Simulation summary

At the r2SCAN+rVV10 level, Rb2Pt3Te4 (P63/mmc) shows a magnetic moment per atom of 0.0 μ_B/atom.
According to r2SCAN+rVV10, Tl₂AgAsSe₄ (I4̄2m) has a magnetic moment per atom of 0.0 μ_B/atom.
At the HSE06 hybrid DFT level, Mn₂(BF₄)F₃ (C2) shows a magnetic moment per atom of 0.0 μ_B/atom.
At the DFT (PBE) level, RaThCl₆ (Fdd2) shows a magnetic moment per atom of 0.0 μ_B/atom.
At the r2SCAN+D4 level, sulfur dibromide (Aea2) shows a magnetic moment per atom of 0.0 μ_B/atom.
At the DFT (PBE) level, RbICl (C2/m) shows a magnetic moment per atom of 0.0 μ_B/atom.
According to r2SCAN+rVV10, CsCd₄Sb₃ (Cmcm) has a magnetic moment per atom of 0.0 μ_B/atom.
According to r2SCAN meta-GGA, lithium metaarsenite (P2₁/c) has a magnetic moment per atom of 0.0 μ_B/atom.